crystal; space group; case; method; remark; result
the reaction CH3NCH2* → CH3N* + CH2* on Ni/Si-terminated NiSi(111); -; -; RPBE//rev-vdW-DF2; not checked against measurements; ΔE of reaction with adsorbates at infinite separation -0.25 eV
initially bare Si(100), with buckled dimers (p(2×2)), after adsorbing 3.4 Br per nm²; -; reaction HBr(g) → Br(surface) + 1/2 H2(g), 1.18 nm² cell; rev-vdW-DF2//r2SCAN+rVV10; r2SCAN+rVV10 missed its lab check on metals; average ΔE of reaction over the coverage range from zero to the present coverage -1.82 eV
gas-phase ion-pair formation e⁻ + Ru(CO)(PMe3) → Ru(PMe3)⁻ + CO⁺ + e⁻; -; -; B2GP-PLYP-D3(BJ)//ωB97X-D3(BJ); "not checked against measurements; a ground state's spin is unsure"; 0 K thermochemical threshold energy 16.36 eV
pristine RuAl (110) facet; -; Ni atom (bonded to 4 C, and to Al and 2 Ru of the surface) of intact adsorbed NiCp2, 1.00 nm⁻² coverage; RPBE ΔSCF on r2SCAN+rVV10 geometries; "not checked against measurements; partly dissociated, with a bond stretched by over 18%; less sure for a transition metal in a compound"; Ni 2p3/2 BE shift from Ni with 4 bonded C neighbors in Ni(CO)4 vapor (WF of the adsorbate-free surface added) -4.65 eV
CCHC* → CHC* + C* on Co(0001); -; -; harmonic transition-state theory on rev-vdW-DF2; "this method missed its lab check on barriers; the barrier may be too low, as DFT didn't follow the whole path"; "log10 of the forward rate constant in s⁻¹ at 200 °C 2.3; log10 of the forward rate constant in s⁻¹ at 300 °C 4.3; log10 of the forward rate constant in s⁻¹ at 400 °C 5.7; log10 of the reverse rate coefficient in s⁻¹ per surface site at 300 °C, for unit coverages of the reacting species 4.5"
(01-12) GaF3 at the fivefold site; -; reaction Ga* + 3 F* + 2 SiCl4(g) → Ga vacancy + GaFCl2(g) + 2 SiFCl3(g) at a top Ga atom (originally bonded to 5 F), 2.01 nm² surface cell; rev-vdW-DF2//r2SCAN+rVV10; r2SCAN+rVV10 missed its lab check on which materials etch; overall reaction energy, normalized per atom removed 2.00 eV
RuCp2 adsorbed on dried amorphous SiO2, with strained, exposed Si and 1.4 free OH per nm²; -; adsorbed as the whole molecule, 0.69 per square nanometre; rev-vdW-DF2//r2SCAN+rVV10; "the same calculation in r2SCAN+rVV10 missed its lab check; one small patch, and a learned potential made the glass; the surface is metastable, as it has a lower form"; adsorption energy, defined as E(adsorbate/surface) − E(surface) − E(free adsorbate) -0.70 eV
intermediate in the aqueous cleavage of the Si-Ge bond of SiH3-GeH3 (a cluster model of SiGe) by water; -; "3 further explicit waters, in pure water, direct path with no adduct; at this point: with the bond broken and a new group on the center"; ωB97M-V/SMD//B3LYP-D4; -; "intrinsic atomic orbital (IAO) charge on the Si center 1.03 e; intrinsic atomic orbital (IAO) charge of the departing germanium -0.34 e; Wiberg bond order of the new Si–O bond 0.73"
substitutional silicon (Si_Zn) with additional hydrogen near the a-HfO2/a-InGaZn4O7 heterointerface; -; within non-crystalline InGaZn4O7, 2.3 Å from interface no. 1; r2SCAN; "one site in one model; not checked against measurements"; energy change on passivation, atoms exchanged with H2 molecules, Fermi level at midgap of amorphous InGaZn4O7 (negative if exothermic) -1.04 eV
NbB2; P6/mmm; Co migration by the interstitial mechanism; optB86b-vdW on r2SCAN geometries; not checked against measurements; "barrier to migration parallel to the (001) plane 2.11 eV; Em (3D) 2.47 eV; solution energy at the highest saddle point, relative to bulk Co 6.49 eV; energy of the true interstitial relative to the lowest-energy configuration, in which it occupies a host site 2.19 eV; direct interstitial hopping barrier (no intermediate substitutional configuration) -0.08 eV"
non-crystalline Si3N4 with 4.3 surface NH2 and 4.3 surface NH per square nanometer; -; bis(tert-butylimido)bis(dimethylamido)molybdenum adsorbed, 2.33 nm² supercell; r2SCAN+rVV10; "one patch of a glass that a learned potential made; the slab has a lower form"; "closest Mo···H contact, Mo of the molecule to H of the surface 3.03 Å; net Bader charge on the adsorbed molecule -0.01 e"
periclase (MgO); -; oxygen self-interstitial (O_i), charge +1, spin 1/2, about C2h symmetry, nucleus: O with 1 O at 1.32 Å and 3 Mg at 1.95 to 2.12 Å, part of the defect and with the most spin, mean of 2 alike; DD-PBE0 on HSE06 geometries; the sign means little, as η is near 1; CQ(¹⁷O) 15.1 MHz
hydroxylated monoclinic ZrO2(-111), with 4.5 bridging OH per nm²; -; "reaction O-H* + Hf(NMe2)4 → O-Hf(NMe2)3* + HNMe2 (Hf(NMe2)4 = tetrakis(dimethylamido)hafnium) at a full inhibitor layer of trimethoxy(propyl)silane (bound by Si(nPr)(OMe)3 + H* → SiC5H13O2* + CH4O; 2.3 per nm²), 1.33 nm² cell, gas at 10 Pa"; transition-state theory on rev-vdW-DF2//r2SCAN+rVV10; "not checked against measurements; from a constrained structure, not a true saddle; with estimated vibrations"; "Arrhenius activation energy for reaction from the adsorbed state (250 °C) 3.95 eV; log10 of the first-order rate constant for reaction of the adsorbed species, in s⁻¹, at 250 °C -31.0; log10 of the reaction probability per impingement at T = 250 °C -46.1"
CoBr(CO)⁺ + CO + 2e⁻ channel in electron ionization of gas-phase CoBr(CO)2; -; -; CCSD(T)//ωB97X-D3(BJ); "not checked against measurements; a large triples correction"; 0 K thermochemical threshold energy 9.78 eV
Ru(0001) with 4.0 F per nm² on its terrace; -; etch step *RuF + *F → RuF2(g) (the Ru is an adatom, and takes F from the terrace), 1.01 nm² cell; r2SCAN+rVV10; not checked against measurements; "reaction energy excluding product desorption 0.33 eV; ΔEr to the lowest-energy adsorbed product found 0.10 eV"
gas-phase reaction GeCl3(OAc) → GeCl3 + OAc; -; -; ωB97M-V//PBE0-D3(BJ); not checked against measurements; "bond dissociation enthalpy at 298 K 369.7 kJ mol⁻¹; ΔrG (298 K, 1 bar) 313 kJ mol⁻¹; ΔrG (500 K, 1 bar) 272 kJ mol⁻¹; ΔrG (700 K, 1 bar) 233 kJ mol⁻¹"
reaction Mo(EtCp)2* + O* → Mo(EtCp)* + cyclo[C(CH2CH3)(O)CHCHCHCH]* on Mo(110); -; -; harmonic transition-state theory on optB88-vdW//rev-vdW-DF2; "the same calculation in rev-vdW-DF2 missed its lab check on barriers; the saddle is only one stage's, and another may be higher; a lower path, on which other bonds change too, may exist; DFT didn't follow the whole path"; "log10 of the forward rate constant in site⁻¹ s⁻¹ at 200 °C and unit coverages -18.5; log10 of the forward rate constant in site⁻¹ s⁻¹ at 300 °C and unit coverages -13.1; log10 of the forward rate constant in site⁻¹ s⁻¹ at 400 °C and unit coverages -9.3; log10 of the reverse rate coefficient in s⁻¹ per surface site at 300 °C, for unit coverages of the reacting species 1.9"
the reaction TiBr* + H* → Ti* + HBr* on N/Ti-terminated TiN(100); -; -; r2SCAN+rVV10//rev-vdW-DF2; "the same calculation in rev-vdW-DF2 missed its lab check; freeing the products takes more than this barrier; no saddle, and the path may rise further; a reactant or product has no intact minimum"; energy barrier of the proposed pathway from the isolated adsorbed reactants 2.60 eV
Ir(111)-(2×2)-O (θ = 1/4, fcc sites); -; O atom (bonded to O, and to 2 Ir of the surface) of intact adsorbed O3, 0.98 nm⁻² coverage; r2SCAN ΔSCF on r2SCAN+rVV10 geometries; at best metastable, as a reacted form is lower; binding energy of the O 1s photoemission line (zero at the Fermi level, calibrated using one measured line) 531.63 eV
overlayer of CN on Al-terminated Al3Ta(110); -; surface cell area 1.4 nm²; rev-vdW-DF2; "the surface itself rearranges; may be far too high, as forms that rebuild the surface were set aside"; WF at 7.2 per nm² 4.82 eV
Co_1 on Ta(110); -; not reacted with the substrate; r2SCAN+rVV10; this method missed its lab check; adatom binding energy Eb, free-atom reference (positive = bound) 4.65 eV
gas-phase reaction WOCl4 + H2O → WOCl3(OH) + HCl; -; -; transition-state theory on ωB97M(2)//PBE0-D3(BJ); "not checked against measurements; the barrier from the reactants' complex may be much higher"; "lg(k′/s⁻¹) at 200 °C and 100 Pa coreactant partial pressure, pseudo-first-order 0.7; lg(k′/s⁻¹) at 300 °C and 100 Pa coreactant partial pressure, pseudo-first-order 1.0; lg(k′/s⁻¹) at 400 °C and 100 Pa coreactant partial pressure, pseudo-first-order 1.3"
monoclinic (P21/c) Hf0.5Zr0.5O2 with Mg on 3.12% of the cation sites and compensating vacancies on 1.56% of the O sites; -; stress-free, one quasi-random Zr16Hf15MgO63 cell; r2SCAN+rVV10; not checked against measurements; relative energy (polar Pca2_1 phase = 0) -38.1 meV per formula unit
a-Al2O3 with a surface OH coverage of 7.2 per nm²; -; "reaction O-[C3H9Si]* + MoO2Cl2 → O-MoO2Cl* + [C3H9Si]Cl at a full inhibitor layer of hexamethyldisilazane (bound by SiMe3(NHSiMe3) + H* → SiC3H9* + SiC3H11N; 2.7 per nm²), less one molecule per cell,, 1.11 nm² supercell"; rev-vdW-DF2//r2SCAN+rVV10; "not checked against measurements; one patch of a glass that a learned potential made; the slab has a lower form"; "saddle-point energy relative to the isolated reactants 0.27 eV; energy barrier with respect to the adsorbed state 1.23 eV; energy change of reaction from isolated reactants to adsorbed products -0.62 eV; reaction energy to the fully separated products, referenced to the separated reactants -0.20 eV"
wurtzite CdS; -; ruthenium dopant on a cadmium site (RuCd); HSE06; -; "highest stable defect charge state 2 e; lowest stable charge state 0.00 e"
gas-phase dissociative ionization e⁻ + CH3C≡CH → CH2C≡CH + H⁺ + 2 e⁻; -; parent molecule: propyne; ωB97M-V//ωB97X-D3(BJ); -; 0 K thermochemical threshold energy 17.30 eV
In-Ga-Zn oxide (amorphous, 10:1:1 metal atomic ratio); -; "In atom (bonded to 5 O; to 4 O without the defect; 3.53 Å from the defect) at interstitial H (charge -1; as H on metal; nearest metals In at 1.8 Å, In at 1.8 Å, In at 3.2 Å, In at 3.3 Å and In at 3.5 Å)"; LAK on r2SCAN geometries; "such values missed their lab check, which had only other elements; a learned potential made the glass; usually not the lowest form at this charge; includes a lasting rearrangement of the glass"; ¹¹⁵In quadrupolar coupling constant C_Q 126 MHz
interstitial-type O defect in an electrode/dielectric/electrode stack of W(110) and amorphous HfO2; -; interface 2, 2.2 Å from the electrode's surface plane, 8.8×10¹³ /cm²; r2SCAN; "one site in one model; includes another atom's leaving its site; includes a wider rearrangement of the stack; not checked against measurements"; E_form (EF = electrode Fermi level, μ referenced to molecular O2) -4.94 eV
gadolinium-doped Al0.83Sc0.17N, hexagonal BN-like polymorph with planarity enforced, 4.17% cation-site doping; -; fully relaxed, single Al38Sc8Gd2N48 SQS; r2SCAN+rVV10; -; "average QTAIM atomic charge of Al 2.51 e; average QTAIM atomic charge of Gd 1.85 e; average QTAIM atomic charge of Sc 1.88 e; average QTAIM atomic charge of N -2.38 e"
amorphous In-Ga-Zn oxide (In:Ga:Zn = 2:1:3); -; "In atom (neighbours O at 2.10, 2.14, 2.17, 2.21, 2.29 and 2.51 Å; nearest metal Zn at 2.90 Å; 2.34 Å from the defect) at interstitial H (charge +1; as a hydroxyl; nearest metals Zn at 2.3 Å, In at 2.3 Å, Zn at 2.4 Å, Ga at 2.7 Å and Zn at 3.0 Å)"; HSE06 on r2SCAN geometries; "such values missed their lab check, which had only other elements; a learned potential made the glass"; "¹¹⁵In quadrupolar coupling constant C_Q -276 MHz; EFG asymmetry parameter η 0.19"
cubic RhAl intermetallic; Pm-3m; freestanding 0.63-nm-thick (110)-oriented thin film, 3 atomic layers thick, top surface covered by an ordered nitrogen overlayer at 8 atoms nm⁻²; RPBE on rescaled r2SCAN geometries; functionals differ widely on its moments; maximum atomic magnetic moment 0.00 μ_B
transition state of the gas-phase abstraction WH2Cp2 + NH2 → WHCp2 + NH3; -; doublet pathway; ωB97X-D3(BJ); -; "imaginary frequency magnitude 208 cm^-1; r_W–N (extra reactant–reactant bond) 3.51 Å; Mayer bond order of the extra tungsten–nitrogen bond connecting the two reactant fragments 0.13; overall charge on the first reactant's atoms by Hirshfeld (stockholder) partitioning 0.07 e; net spin population (α − β) on the first reactant moiety 0.19"